First-principles data

Task: estimate the HSE06+D3 result for SiBr3 in R-3 (at 4 GPa).
Answer: calculated direct band gap 5.219 eV

Q: What does MACE-MPA-0 (machine-learned potential) give for SrCaAg2Ga2 in P-3m1?
A: The polycrystalline shear modulus in the Voigt-Reuss-Hill approximation is 19.72 GPa, the isotropic Young's modulus in the Voigt–Reuss–Hill (VRH) scheme is 49.91 GPa, the C11 is 80.43 GPa, the C12 is 31.48 GPa, the C13 is 23.18 GPa and the C33 is 34.91 GPa.